{"compound": "clean TiN(100) surface", "system": "surface Ti atom (bonded to 5 N, and to Cl of the adsorbate; level with the adsorbate-free surface's top heavy atom; one of 2 alike) beside intact adsorbed MoO2Cl2, 0.86 nm⁻² coverage", "method": "r²SCAN ΔSCF on r²SCAN+rVV10 geometries", "remark": "its lab check passed, but had no case like this; its calibration, in a metal, may not carry over", "core-level Ti 2p3/2 binding energy (from the Fermi level, calibrated to one measured line) [eV]": 455.06}